First-principles data

DFT-PBEsol run on Cu3Au-type MnNi3, (111) slab, t_film = 8.1 Å finished: average distance from each atom to its closest neighbor = 2.446 angstrom, geometric slab thickness excluding atomic radii = 6.201 angstrom, shortest interatomic contact = 2.440 angstrom
DFT-PBEsol run on Co, (0001) slab, thickness of about 8 Å, with substitution of the outermost Co by Ni finished: average distance from each atom to its closest neighbor = 2.414 angstrom, thickness t measured between outermost atomic centres = 5.872 angstrom, substituent–host nearest-neighbor distance in the film = 2.421 angstrom
r2SCAN+D3(BJ) run on δ-GaSe, 2D form, 4 layers thick finished: average distance from each atom to its closest neighbor = 2.444 angstrom, thickness t measured between outermost atomic centres = 28.88 angstrom, average interlayer distance d = 8.045 angstrom
DFT-PBE run on CuPt-ordered AlGaAs2 (R3m), (11-20) surface, 10.2 Å film finished: average distance from each atom to its closest neighbor = 2.472 angstrom, geometric slab thickness excluding atomic radii = 8.621 angstrom, shortest interatomic contact = 2.445 angstrom